We ran TPSS on monoclinic YScTa2Ir4SbP3 (space group Pm) (remark: doubtful: it includes the strain energy of another functional's geometry) and found that its energy of mixing from YScTa2Ir4Sb4 and YScTa2Ir4P4 in the Pm structure is 21.83 meV/atom.